First-principles data

MgHfIr2 (P4/mmm) / PET-MAD-S 1.6 (machine-learned potential) / cell volume per atom: 16 Å³/atom
CuAlSTe (Cc) / WC / cell volume per atom: 22 Å³/atom
Au₄Mg₃Pd₂Zn₃ (#44) / HSE06 hybrid DFT / cell volume per atom: 16 Å³/atom
O₈Ti₂VW (#65) / DFT (PBEsol) (remark: not the ground state) / cell volume per atom: 10 Å³/atom
Bi₂CuU (#129) / PET-OMat-S (machine-learned potential) (remark: not the ground state) / cell volume per atom: 25 Å³/atom
GeHf₆Sn₂ (#189) / r2SCAN meta-GGA / cell volume per atom: 21 Å³/atom
Ca₅O₆Sr (#12) / r2SCAN meta-GGA / cell volume per atom: 14 Å³/atom
Al₂Ca₂ScSe₆ (#5) / DFT (PBEsol) / cell volume per atom: 23 Å³/atom
CFe₂Sc₂Sn₂ (#12) / DFT (PBEsol) / cell volume per atom: 16 Å³/atom
ordered Cd₀.₂Mg₀.₈O (#82) / DFT (PBEsol) / cell volume per atom: 13 Å³/atom
V5Tl (Cmmm) / HISS+SOC / cell volume per atom: 14 Å³/atom
C₄Ge₄Si₅Sn₃ (#8) / DFT (PBEsol) / cell volume per atom: 17 Å³/atom
As₄S₄Si₃Sn (#1) / HSE06+D3 / cell volume per atom: 25 Å³/atom
Mo₈Ti (#12) / EAM (force field) / cell volume per atom: 16 Å³/atom
As₅LaSbY₅ (#1) / DFT (PBEsol) / cell volume per atom: 25 Å³/atom
Ge₃Pd₂ (#62) / PET-OMat-S (machine-learned potential) / cell volume per atom: 18 Å³/atom
GeN₂Sc₈Sn₃ (#38) / r2SCAN meta-GGA / cell volume per atom: 20 Å³/atom
BeSe (#164) / HSE06+D3 / cell volume per atom: 18 Å³/atom
Sc2Pd3Al (P-3m1) / PET-OMat-S (machine-learned potential) / cell volume per atom: 17 Å³/atom
BeSe₂ (#205) / r2SCAN meta-GGA / cell volume per atom: 17 Å³/atom
BaI₂MgS₂Sr (#107) / Hartree-Fock / cell volume per atom: 34 Å³/atom
Ge₂P₆SiZn₃ (#5) / r2SCAN meta-GGA / cell volume per atom: 20 Å³/atom
Co₃NiPd (#63) / EAM (force field) / cell volume per atom: 12 Å³/atom
Ca3N2 (C2/m) / r2SCAN+rVV10 / cell volume per atom: 17 Å³/atom